Simulation summary

| Crystal | Symmetry | Case | Functional | Remark | Result |
|---|---|---|---|---|---|
| Ga₁₀AlSbP₁₂ | P1 | - | r2SCAN | doubtful: it includes the strain energy of another functional's geometry | E_form -0.4 eV per atom |
| Bi₂Sb₂Se₃Te₃ | Cm | atomically thin sheet, 1 layer | LDA | doubtful | VBM depth below vacuum 5.6 eV |